HSE06 predicts that NaCu2O2 (space group Pnma) has a computed minimum direct energy gap of 2.61 eV. r2SCAN+rVV10 gives AcI2F (space group R3m) an energy above the convex hull of 0.0 meV atom⁻¹, an E_coh of 4.71 eV atom⁻¹, a calculated density of 6.18 g/cm3 and a heat of formation with spin-orbit effects included of -2.783 eV atom⁻¹. r2SCAN predicts that Sc4GaTe3 (space group P2/c) has an average Bader volume of Sc of 12.6 Å^3, an average Bader volume of Ga of 32.7 Å^3 and an average Bader volume of Te of 38.2 Å^3. r2SCAN predicts that ZnIr5Ti2B2 (space group P4/mbm) has a magnetic moment of 0.0 μ_B/atom.